Calculations on N(O) (next to 1 Cu) in tetragonal Sr2CuO4 [#139] (1 in 20) with AM05 yield a substitution energy E_sub of 4.2 eV.